Calculated properties

crystal	space group	theory	remark	result
hexagonal ThRhH<sub>5</sub>	P-6m2, no. 187	DFT-r2SCAN	-	net spin moment 0.00 μB per atom
monoclinic Rb<sub>3</sub>HfAsS<sub>2</sub>	Cm, no. 8	DFT-PBE	-	calculated band gap 0.84 eV
orthorhombic ScSeBr	Pmmn, no. 59	r²SCAN+D4	without LO-TO splitting	highest-frequency Γ mode without LO–TO splitting 286 cm⁻¹
rosiaite-type calcium metaantimonate	-	DFT-HSE06	-	calculated smallest direct band-gap energy E<sub>g</sub>,dir 5.06 eV